Si(111), with one H on each top Si atom, etch step (*Si)GeH(OH)2 + H(g) → *Si• + GeH2(OH)2(g) (H• breaking the last Ge-Si back bond, from the Ge side), 1.15 nm² cell | rev-vdW-DF2//r2SCAN+rVV10 (remark: not checked against measurements) | reaction energy (from the separated reactants to the separated products): -0.80 eV | reaction energy (from the separated reactants to the adsorbed products, before desorption): -1.04 eV | desorption energy of the gaseous product: 0.24 eV
reaction Ru(CH2CHCHCH2)(PhEt)* → Ru(CH2CHCHCH2)* + PhEt* on Ru(0001) precovered with 7.5 CO per nm², 1.59 nm² cell, PhEt: ethylbenzene | r2SCAN+rVV10//rev-vdW-DF2 (remark: the same calculation in rev-vdW-DF2 missed its lab check on clean surfaces' barriers) | energy of the transition state relative to the gas-phase reactant: -2.20 eV | energy of the transition state less that on the clean surface, both relative to the gas: 1.61 eV
reaction Rh(CH2CHCHCH2)(Cp)* → Rh(cyclo[CCHCHCHCH])(CH2CHCHCH2)* + H* on Rh(111) precovered with 5.7 NH per nm², surface cell area 1.57 nm² | harmonic transition-state theory on RPBE//rev-vdW-DF2 (remark: an adsorbate's ring lies on the surface, and has nearly left its metal; an adsorbed state may be short-lived; may be too fast, as any rise to the separated fragments isn't counted; the reactant is unbound in this method, so this means little) | log10 of the forward rate constant in s⁻¹ (200 °C): 8.1 | log10 of the forward rate constant in s⁻¹ (300 °C): 8.9 | log10 of the forward rate constant in s⁻¹ (400 °C): 9.6
o-Hf<sub>0.5</sub>Zr<sub>0.5</sub>O<sub>2</sub>(100) on a-SiO<sub>2</sub>, O vacancy with 2 Al in place of Hf and Zr beside it (charge +2; 1.2 Å into the orthorhombic Hf0.5Zr0.5O2 from the interface; nearest its centre are O at 1.2 Å, Al at 1.7 Å and Al at 1.9 Å) in a stack | PBEsol on HSE06 geometries (remark: atoms' shifts narrowly missed their lab check; one small model of the interface; the alloy is an ordered stand-in) | initial-state Si 2p binding-energy shift caused by the defect (one atom 3.5 Å from the defect's centre): 0.49 eV | initial-state O 1s binding-energy shift caused by the defect (one atom 3.7 Å from the defect's centre): 3.04 eV | initial-state Si 2p binding-energy shift caused by the defect (one atom 3.8 Å from the defect's centre): 0.38 eV | initial-state O 1s binding-energy shift caused by the defect (one atom 3.9 Å from the defect's centre): 0.39 eV | initial-state O 1s binding-energy shift caused by the defect (one atom 4.4 Å from the defect's centre): 2.76 eV | initial-state Si 2p binding-energy shift caused by the defect (one atom 4.5 Å from the defect's centre): 0.60 eV
3C-SiC, complex of a C antisite on the Si site and H in an interstitial position, 3C, charge state 0, S = 1/2, approx. C_3v symmetry | PBEsol on HSE06 geometries | net spin on all the C atoms: 0.53 electrons | net spin on all the H atoms: 0.03 electrons | net spin on all the Si atoms: 0.45 electrons
NH<sub>2</sub>* on NH-precovered Mo(321), 14.4 NH nm⁻², surface cell area 1.11 nm² | rev-vdW-DF2 (remark: the search may have missed a lower arrangement of the layer) | net Bader charge on the adsorbate: -0.47 e | work function change on adsorption: -0.33 eV | highest harmonic wavenumber of the adsorbate: 3435 cm-1
single adsorbed silver atom on (111)-oriented iridium strained 1.5% in biaxial tension | transition-state theory on PBEsol with r2SCAN+rVV10's prefactor (remark: not checked against measurements; only a scale, as the barrier is under 3 kT) | rate per path of hopping in the easiest direction (250 °C): 8.7e+10 s⁻¹ | rate per path of hopping in the easiest direction (400 °C): 1.6e+11 s⁻¹
O vacancy near the o-Hf<sub>0.5</sub>Zr<sub>0.5</sub>O<sub>2</sub>(100)/a-Al<sub>2</sub>O<sub>3</sub> interface, 5.9 Å into the orthorhombic Hf<sub>0.5</sub>Zr<sub>0.5</sub>O<sub>2</sub> layer from interface 1, coordinated by 1 Hf plus 2 Zr | TASK (remark: one site in one model; the defect moves or rebonds away from this site; the same calculation in HSE06 missed its lab check) | transition level above valence band of orthorhombic Hf0.5Zr0.5O2 (+2/0): 4.20 eV
θ-Al2O3 [C2/m], Si on Al's site next to Si on Al's site, charge +1, spin 1/2, on the Al site with 4 O at a mean 1.77 Å and the Al site with 4 O at a mean 1.77 Å, about Cs symmetry, nucleus: O with 1 Si at 1.67 Å and 2 Al at 1.92 Å, 1.67 Å from the atom with the most spin, mean of 2 alike | DD-PBE0 on HSE06 geometries (remark: this charge is never the stable one) | isotropic ¹⁷O hyperfine coupling a: -70.1 MHz | axial ¹⁷O hyperfine coupling b (A∥ = a + 2b): -7.33 MHz | net spin on the atom (in its Voronoi cell): 0.057 electrons
the product complex of the gas-phase ligand exchange VOCl3 + AlI3 → VOCl2I + AlClI2, singlet | ωB97X-D3(BJ) | V-Cl distance (bond that the reaction breaks): 3.68 Å | V-Cl Mayer bond order (bond that the reaction breaks): 0.05 | Al-I distance (bond that the reaction breaks): 4.08 Å | Al-I Mayer bond order (bond that the reaction breaks): 0.00 | V-I distance (bond that the reaction forms): 2.41 Å | V-I Mayer bond order (bond that the reaction forms): 1.46
initially adsorbate-free Al(110) slab with Cl added at an areal density of 13.3 nm⁻², recoil ejection of AlCl from the surface, kick along the outward normal to the group fragment of 1 Al and 1 Cl as a whole with ligands that it shared with its neighbours, which has 6 Al-Al and 1 Cl-Al bonds to the surface and whose Al lies 5.69 Å below the highest atom, 0.90 nm² cell at 0 K, one trajectory after a recoil of 6.039 eV, the departing fragment being the kicked atoms with any ligands that hung on them, less any that have broken away | r2SCAN molecular dynamics (remark: may be off, as the trajectory didn't conserve energy well) | rise of the departing fragment (at 1067.74 fs): 9.54 Å | rise of the departing fragment (at 1098.91 fs): 10.01 Å | rise of the departing fragment (at 1145.66 fs): 10.50 Å
single interstitial La atom in a-W<sub>36</sub>Si<sub>14</sub>N<sub>50</sub>, geometry-optimized from the largest cavities, site average | r²SCAN (remark: not checked against measurements; a learned potential made the glass; the glass settled further at some sites) | solution energy (against bulk La): -2.80 eV
bixbyite In2O3 [Ia-3], P on O's site, charge +2, spin 1/2, about C1 symmetry, nucleus: In with 4 O at 2.07 to 2.17 Å and 1 P at 2.36 Å, 2.36 Å from the atom with the most spin | HSE06 (remark: this charge is never the stable one) | quadrupole coupling eQVzz/h of ¹¹⁵In: -175 MHz | field-gradient asymmetry η: 0.15 | net spin on the atom (in its Voronoi cell): 0.005 electrons | net s spin on the atom (in its PAW sphere): -0.004 electrons | net p spin on the atom (in its PAW sphere): -0.002 electrons | net d spin on the atom (in its PAW sphere): 0.003 electrons
C [Fd-3m], Rh on C's site, charge 0, spin 1/2, about C3v symmetry, nucleus: C with 3 C at 1.49 Å and 1 Rh at 1.83 Å, with the most spin | DD-PBE0 on HSE06 geometries | isotropic ¹³C hyperfine coupling a: 44.8 MHz | axial ¹³C hyperfine coupling b (A∥ = a + 2b): 41.5 MHz | net spin on the atom (in its Voronoi cell): 0.324 electrons
the product complex of the gas-phase protolysis Pt(CH3O)2F4 + CH3OH → Pt(CH3O)3F3 + HF, triplet | ωB97M-V//ωB97X-D3(BJ) (remark: not checked against measurements; strong spin-orbit coupling is left out) | enthalpy at 298 K relative to the separated reactants: -64.4 kJ/mol
non-crystalline In-Zn oxide of metal composition In:Zn = 1:1, Zn atom (bonded to 4 O; 3.81 Å from the defect) at an O vacancy holding one H (charge +1; as H on metal; the missing O was bonded to 1 In and 3 Zn; nearest metals In at 1.8 Å, Zn at 2.1 Å, Zn at 2.3 Å, Zn at 3.1 Å and Zn at 3.3 Å) | r²SCAN (remark: such values missed their lab check; a learned potential made the glass; includes a lasting rearrangement of the glass) | quadrupole coupling C_Q of ⁶⁷Zn: -13.5 MHz | field-gradient asymmetry η: 0.79